First-principles data

crystal; system; functional; remark; result
the reaction CH3CCH* → CH3CC* + H* on Al/Ni-terminated NiAl(110); -; harmonic transition-state theory on optB88-vdW//rev-vdW-DF2; the same calculation in rev-vdW-DF2 missed its lab check on barriers; "lg(k_fwd/s⁻¹) at 200 °C 0.1; lg(k_fwd/s⁻¹) at 300 °C 2.5; lg(k_fwd/s⁻¹) at 400 °C 4.3; 300 °C reverse rate constant per site at unit coverages, log10(k/s⁻¹) 4.9; log10 γ at 300 °C, γ = reaction probability per gas-surface collision 0.0"
CHOH* dissociation to COH* + H* at the (211) surface of rhodium; -; harmonic transition-state theory on r2SCAN+rVV10//rev-vdW-DF2; "the same calculation in rev-vdW-DF2 missed its lab check on barriers; no saddle, as the path falls straight to the products; the slab's lower magnetic state isn't used"; "lg(k_fwd/s⁻¹) at 200 °C 10.3; lg(k_fwd/s⁻¹) at 300 °C 10.9; lg(k_fwd/s⁻¹) at 400 °C 11.3; 300 °C reverse rate constant per site at unit coverages, log10(k/s⁻¹) 4.8"
elementary step cyclo[C(CH2CH3)CH2CH2CH2CH]_ads → cyclo[C(CH2CH3)CH2CH2CHCH]_ads + H_ads at the Si-terminated CoSi2(111) surface; -; harmonic transition-state theory on r2SCAN+rVV10//rev-vdW-DF2; the same calculation in rev-vdW-DF2 missed its lab check on barriers; "lg(k_fwd/s⁻¹) at 200 °C 5.4; lg(k_fwd/s⁻¹) at 300 °C 6.6; lg(k_fwd/s⁻¹) at 400 °C 7.4; 300 °C reverse rate constant per site at unit coverages, log10(k/s⁻¹) 3.9; log10 γ at 300 °C, γ = reaction probability per gas-surface collision -4.0"
the reaction Al(C2H5)2* → Al(C2H5)* + C2H5* on Al-terminated Al3Ti(110); -; harmonic transition-state theory on optB88-vdW//rev-vdW-DF2; "the same calculation in rev-vdW-DF2 missed its lab check on barriers; no saddle, as the path falls straight to the products"; "lg(k_fwd/s⁻¹) at 200 °C 11.9; lg(k_fwd/s⁻¹) at 300 °C 11.9; lg(k_fwd/s⁻¹) at 400 °C 11.9; 300 °C reverse rate constant per site at unit coverages, log10(k/s⁻¹) 11.8"
reaction cyclo[C(C(C)(CH2))CCC(CH2)CHCH]* → cyclo[C(CH2)CCCCHCH]* + CH2CC* on Ru(10-15); -; harmonic transition-state theory on r2SCAN+rVV10//rev-vdW-DF2; the same calculation in rev-vdW-DF2 missed its lab check on barriers; "lg(k_fwd/s⁻¹) at 200 °C -2.9; lg(k_fwd/s⁻¹) at 300 °C 0.0; lg(k_fwd/s⁻¹) at 400 °C 2.0; 300 °C reverse rate constant per site at unit coverages, log10(k/s⁻¹) 3.3"
Si2H6* dissociation to 2 SiH3* on the Mo(110) surface covered with 4.5 N(CH3)2 per nm²; slab cell with a surface area of 1.12 nm²; harmonic transition-state theory on RPBE//rev-vdW-DF2; "it may split as it lands; only an estimate, as no saddle converged; the reactant is unbound in this method, so this means little"; "lg(k_fwd/s⁻¹) at 200 °C -10.1; lg(k_fwd/s⁻¹) at 300 °C -6.7; lg(k_fwd/s⁻¹) at 400 °C -4.3"
CH2CCHCCH* → CHCCHCCH* + H* on the Al-terminated RuAl(100) surface; -; harmonic transition-state theory on rev-vdW-DF2; this method missed its lab check on barriers; "lg(k_fwd/s⁻¹) at 200 °C 3.3; lg(k_fwd/s⁻¹) at 300 °C 5.0; lg(k_fwd/s⁻¹) at 400 °C 6.2; 300 °C reverse rate constant per site at unit coverages, log10(k/s⁻¹) 5.2; log10 γ at 300 °C, γ = reaction probability per gas-surface collision 0.0"
IrF6* → IrF5* + F* on Ir(111) precovered with 7.8 Si/nm²; slab cell with a surface area of 1.03 nm²; harmonic transition-state theory on rev-vdW-DF2; "this method missed its lab check on clean surfaces' barriers; the surface itself rearranges; an adsorbed state may be short-lived; it may split as it lands; may be too fast, as any rise to the separated fragments isn't counted; further bonds break past the saddle"; "lg(k_fwd/s⁻¹) at 200 °C 12.5; lg(k_fwd/s⁻¹) at 300 °C 12.5; lg(k_fwd/s⁻¹) at 400 °C 12.6"
SiIOC(CH3)(CHC(CH3)(O))_ads → acac_ads + SiI_ads on IrSi(011) (Si termination, b < a < c); acac: acetylacetonate; harmonic transition-state theory on rev-vdW-DF2; "this method missed its lab check on barriers; a much lower path may exist"; "lg(k_fwd/s⁻¹) at 200 °C 1.0; lg(k_fwd/s⁻¹) at 300 °C 3.3; lg(k_fwd/s⁻¹) at 400 °C 5.0"
elementary step CH3CH2CH3* → CH3CH2CH2* + H* on the N-terminated (10-11) surface of ε-phase TaN; -; harmonic transition-state theory on r2SCAN+rVV10//rev-vdW-DF2; the same calculation in rev-vdW-DF2 missed its lab check on barriers; "lg(k_fwd/s⁻¹) at 200 °C 9.6; lg(k_fwd/s⁻¹) at 300 °C 10.1; lg(k_fwd/s⁻¹) at 400 °C 10.5; 300 °C reverse rate constant per site at unit coverages, log10(k/s⁻¹) 1.1; log10 γ at 300 °C, γ = reaction probability per gas-surface collision -0.1"
decomposition CHOH* → HCO* + H* over Ni-terminated δ-Ni2Si(100), indexed with b < a < c; -; harmonic transition-state theory on RPBE//rev-vdW-DF2; -; "lg(k_fwd/s⁻¹) at 200 °C 9.8; lg(k_fwd/s⁻¹) at 300 °C 10.4; lg(k_fwd/s⁻¹) at 400 °C 10.8; 300 °C reverse rate constant per site at unit coverages, log10(k/s⁻¹) 5.7"
surface reaction Ti(NH)F2_ads → Ti(NH)F_ads + F_ads on TiN(100), N/Ti termination; -; harmonic transition-state theory on RPBE//rev-vdW-DF2; -; "lg(k_fwd/s⁻¹) at 200 °C -4.9; lg(k_fwd/s⁻¹) at 300 °C -1.9; lg(k_fwd/s⁻¹) at 400 °C 0.3; 300 °C reverse rate constant per site at unit coverages, log10(k/s⁻¹) 6.6"
SiCl3CH3* dissociation to SiCl2CH3* + Cl* over Si-terminated TiSi(210) (lattice constants b < c < a); -; harmonic transition-state theory on optB88-vdW//rev-vdW-DF2; the same calculation in rev-vdW-DF2 missed its lab check on barriers; "lg(k_fwd/s⁻¹) at 200 °C 8.7; lg(k_fwd/s⁻¹) at 300 °C 9.3; lg(k_fwd/s⁻¹) at 400 °C 9.7; 300 °C reverse rate constant per site at unit coverages, log10(k/s⁻¹) -2.9; log10 γ at 300 °C, γ = reaction probability per gas-surface collision -1.1"
reaction MoCp2* → Mo(Cp)* + (Cp)* on Mo/N-terminated β-Mo2N(001); -; harmonic transition-state theory on RPBE//rev-vdW-DF2; -; "lg(k_fwd/s⁻¹) at 200 °C 8.2; lg(k_fwd/s⁻¹) at 300 °C 9.3; lg(k_fwd/s⁻¹) at 400 °C 10.1; 300 °C reverse rate constant per site at unit coverages, log10(k/s⁻¹) 6.2"
fragmentation of a C6 chain adsorbed on Si-terminated TaSi2(10-12) into surface-bound CCCCC and adsorbed atomic carbon; chain-C6: a chain of bare carbon atoms; harmonic transition-state theory on RPBE//rev-vdW-DF2; the surface itself rearranges; "lg(k_fwd/s⁻¹) at 200 °C -7.1; lg(k_fwd/s⁻¹) at 300 °C -3.5; lg(k_fwd/s⁻¹) at 400 °C -1.0; 300 °C reverse rate constant per site at unit coverages, log10(k/s⁻¹) 3.7"
I2* → 2 I* on the Si-terminated (10-12) surface of NbSi2; -; harmonic transition-state theory on r2SCAN+rVV10//rev-vdW-DF2; "the same calculation in rev-vdW-DF2 missed its lab check on barriers; the saddle is mainly another motion than the bond's breaking"; "lg(k_fwd/s⁻¹) at 200 °C 11.7; lg(k_fwd/s⁻¹) at 300 °C 11.8; lg(k_fwd/s⁻¹) at 400 °C 11.8; 300 °C reverse rate constant per site at unit coverages, log10(k/s⁻¹) -13.7; log10 γ at 300 °C, γ = reaction probability per gas-surface collision 0.0"
the reaction Ir(acac)* → Ir(CH3C(O)CHC(CH2)O)* + H* on Al/Ir-terminated IrAl(110); acac: acetylacetonate; harmonic transition-state theory on RPBE//rev-vdW-DF2; -; "lg(k_fwd/s⁻¹) at 200 °C 7.4; lg(k_fwd/s⁻¹) at 300 °C 8.3; lg(k_fwd/s⁻¹) at 400 °C 8.9; 300 °C reverse rate constant per site at unit coverages, log10(k/s⁻¹) 5.6"
reaction (Cp)* → cyclo[CCHCHCHCH]* + H* on Ni/Si-terminated NiSi(111) precovered with 13.0 Si per nm²; slab cell with a surface area of 1.16 nm²; harmonic transition-state theory on RPBE//rev-vdW-DF2; -; "lg(k_fwd/s⁻¹) at 200 °C 4.8; lg(k_fwd/s⁻¹) at 300 °C 6.6; lg(k_fwd/s⁻¹) at 400 °C 8.0; 300 °C reverse rate constant per site at unit coverages, log10(k/s⁻¹) 3.2"
the reaction Hf(NH2)I4* → Hf(NH)I4* + H* on Hf/N-terminated HfN(100); -; harmonic transition-state theory on rev-vdW-DF2; "this method missed its lab check on barriers; the program warned about an electronic state"; "lg(k_fwd/s⁻¹) at 200 °C 0.5; lg(k_fwd/s⁻¹) at 300 °C 2.7; lg(k_fwd/s⁻¹) at 400 °C 4.2; 300 °C reverse rate constant per site at unit coverages, log10(k/s⁻¹) -1.1"
dissociation of adsorbed Al(CH3) into Al* and CH3* on Al/Co-terminated CoAl(110); -; harmonic transition-state theory on optB88-vdW//rev-vdW-DF2; the same calculation in rev-vdW-DF2 missed its lab check on barriers; "lg(k_fwd/s⁻¹) at 200 °C -2.4; lg(k_fwd/s⁻¹) at 300 °C 0.1; lg(k_fwd/s⁻¹) at 400 °C 1.8; 300 °C reverse rate constant per site at unit coverages, log10(k/s⁻¹) 6.9"
reaction Al(CH3CH(CH2)CH3)(hfac)* → Al(hfac)* + CH3CH(CH2)CH3* on Al-terminated θ-CuAl2(001); hfac: hexafluoroacetylacetonate; harmonic transition-state theory on optB88-vdW//rev-vdW-DF2; the same calculation in rev-vdW-DF2 missed its lab check on barriers; "lg(k_fwd/s⁻¹) at 200 °C 0.1; lg(k_fwd/s⁻¹) at 300 °C 2.4; lg(k_fwd/s⁻¹) at 400 °C 4.0; 300 °C reverse rate constant per site at unit coverages, log10(k/s⁻¹) 10.5"
the reaction Ti(CH3NCH2)(N(CH3)2)3* → Ti(N(CH3)2)3* + CH3NCH2* on Si-terminated C49-TiSi2(021) (axes a < c < b); -; harmonic transition-state theory on r2SCAN+rVV10//rev-vdW-DF2; "the same calculation in rev-vdW-DF2 missed its lab check on barriers; the saddle has no imaginary mode on a rigid slab; the barrier may be too low, as DFT didn't follow the whole path"; "lg(k_fwd/s⁻¹) at 200 °C -1.7; lg(k_fwd/s⁻¹) at 300 °C 0.8; lg(k_fwd/s⁻¹) at 400 °C 2.6; 300 °C reverse rate constant per site at unit coverages, log10(k/s⁻¹) -0.9"
SiHOC(CH3)(CHC(CH3)(O))_ads → acac_ads + SiH_ads on PtSi(011) (Si termination, b < a < c); acac: acetylacetonate; harmonic transition-state theory on r2SCAN+rVV10//rev-vdW-DF2; "the same calculation in rev-vdW-DF2 missed its lab check on barriers; a much lower path may exist"; "lg(k_fwd/s⁻¹) at 200 °C -3.8; lg(k_fwd/s⁻¹) at 300 °C -0.5; lg(k_fwd/s⁻¹) at 400 °C 1.8; 300 °C reverse rate constant per site at unit coverages, log10(k/s⁻¹) 3.8"
CH2NH* dissociation to CH2N* + H* over Si-terminated HfSi(210) (lattice constants b < c < a); -; harmonic transition-state theory on optB88-vdW//rev-vdW-DF2; the same calculation in rev-vdW-DF2 missed its lab check on barriers; "lg(k_fwd/s⁻¹) at 200 °C 3.9; lg(k_fwd/s⁻¹) at 300 °C 5.6; lg(k_fwd/s⁻¹) at 400 °C 6.8; 300 °C reverse rate constant per site at unit coverages, log10(k/s⁻¹) 2.2; log10 γ at 300 °C, γ = reaction probability per gas-surface collision 0.0"
reaction H2O* + I* → HI* + OH* on the Cu(111) surface; -; harmonic transition-state theory on rev-vdW-DF2; this method missed its lab check on barriers; "log10 of the site-normalized forward rate constant in s⁻¹ at unit coverages, 200 °C -4.1; log10 of the site-normalized forward rate constant in s⁻¹ at unit coverages, 300 °C -1.2; log10 of the site-normalized forward rate constant in s⁻¹ at unit coverages, 400 °C 0.8; 300 °C reverse rate constant per site at unit coverages, log10(k/s⁻¹) 12.2"
cleavage of hydrogen from surface-bound CHNH, with HCN and H both staying adsorbed, on tetragonal WSi2(112) terminated by silicon; -; harmonic transition-state theory on rev-vdW-DF2; this method missed its lab check on barriers; "lg(k_fwd/s⁻¹) at 200 °C 3.7; lg(k_fwd/s⁻¹) at 300 °C 5.3; lg(k_fwd/s⁻¹) at 400 °C 6.5"
reaction Co(cyclo[CCHCHCHCH])(Cp)* → Co(Cp)* + cyclo[CCHCHCHCH]* on Co(0001); -; harmonic transition-state theory on RPBE//rev-vdW-DF2; the saddle has no imaginary mode on a rigid slab; "lg(k_fwd/s⁻¹) at 200 °C 6.1; lg(k_fwd/s⁻¹) at 300 °C 7.4; lg(k_fwd/s⁻¹) at 400 °C 8.3; 300 °C reverse rate constant per site at unit coverages, log10(k/s⁻¹) 10.6"
Si2H6_ad → 2 SiH3_ad on Co/Si-terminated CoSi(100); -; harmonic transition-state theory on r2SCAN+rVV10//rev-vdW-DF2; "the same calculation in rev-vdW-DF2 missed its lab check on barriers; it probably has a faster way to split; the slab's lower magnetic state isn't used"; "lg(k_fwd/s⁻¹) at 200 °C 5.8; lg(k_fwd/s⁻¹) at 300 °C 6.9; lg(k_fwd/s⁻¹) at 400 °C 7.7; 300 °C reverse rate constant per site at unit coverages, log10(k/s⁻¹) 4.4; log10 γ at 300 °C, γ = reaction probability per gas-surface collision 0.0"
the reaction NO* → N* + O* on Al/Rh-terminated RhAl(110); -; harmonic transition-state theory on optB88-vdW//rev-vdW-DF2; the same calculation in rev-vdW-DF2 missed its lab check on barriers; "lg(k_fwd/s⁻¹) at 200 °C 9.5; lg(k_fwd/s⁻¹) at 300 °C 10.0; lg(k_fwd/s⁻¹) at 400 °C 10.3; 300 °C reverse rate constant per site at unit coverages, log10(k/s⁻¹) -10.8"